DFT results

CsCl-type YAl, (1 1 0) face, 10.1 Å thick film by DFT-r2SCAN -> computed band-gap energy 0.00 eV
Ru$_3$PtGeSi$_3$ (#99) by MACE-MPA-0 (machine-learned potential) -> lowest ω$_{opt}$(Γ) (< 0 if imaginary) -28.05 cm^-1
MnFe$_2$Ni$_3$ (#38), (1 1 0) face, 6.1 Å thick film by PET-OMat-S (machine-learned potential) -> E$_{surf}$ 2.36 J/m²
Ba$_2$PoMnO$_6$ (#225), neutral Po-site vacancy (V$_\text{Po}$), 40-atom host supercell by r²SCAN0 (remark: not the ground state) -> highest spin moment of any atom 3.184 μ_B
GaAlAsSb (#160), Ga-site Pb (Pb$_\text{Ga}$) (next to 4 As), 1 out of 8 by DFT-PBEsol -> computed E$_{LUMO}$ − E$_{HOMO}$ 0.000 eV
GaAl$_5$P$_4$As$_2$ (#8), neutral As-site vacancy (V$_\text{As}$) (next to 2 Al and 2 Ga), 36-atom host supercell by MS2 (remark: doubtful) -> total magnetization of the cell 0.481 μ_B, highest spin moment of any atom 0.038 μ_B
alpha-arsenic tritelluride, Te-site vanadium (site 1 of 3), x_V = 5.56% by r²SCANh -> total magnetization of the cell 3 μ_B, highest spin moment of any atom 2.569 μ_B
ZrGaAl (#62), neutral Al on the Zr site (Al$_\text{Zr}$), relative to the pure elements, supercell of 24 atoms by DFT (LDA) (remark: doubtful: it includes the strain energy of another functional's geometry) -> formation energy 2.98 eV